DFT results

Compound; Space group; Functional; Remark; E_form [eV/atom]
Hg2STe; P4/mmm; DFT-r2SCAN; doubtful: it includes the strain energy of another functional's geometry; -0.04